* a-InGaZnO4 obtained at a quenching rate of 3 K ps⁻¹, O atom (bonded to 1 Ga and 2 Zn; 3.60 Å from the defect) at an O vacancy holding one H (charge +1; as H on metal; the missing O was bonded to 3 In and 1 Zn; nearest metals In at 2.1 Å, In at 2.1 Å, In at 2.5 Å, Zn at 2.7 Å and Ga at 3.1 Å): HSE06 on r²SCAN geometries (remark: such values missed their lab check; a learned potential made the glass) quadrupole coupling C_Q of ¹⁷O 5.25 MHz
* amorphous In-Ga-Zn-O (In:Ga:Zn = 3:1:1), O atom (bonded to 2 In and 2 Zn; 3.90 Å from the defect) at an O vacancy (charge 0; the missing O was bonded to 2 In and 1 Zn; nearest metals In at 2.0 Å, Zn at 2.1 Å, In at 2.6 Å, In at 2.7 Å and Ga at 3.4 Å): r²SCAN (remark: such values missed their lab check; a learned potential made the glass; it may ionize in a larger cell) quadrupole coupling C_Q of ¹⁷O -3.10 MHz, field-gradient asymmetry η 0.80